Computed values

When the Ag$_{2}$PdBa(11$\bar{2}$0) surface in R$\bar{3}$m (9.3 Å thick film) is calculated with TM, the work function is 3.39 eV.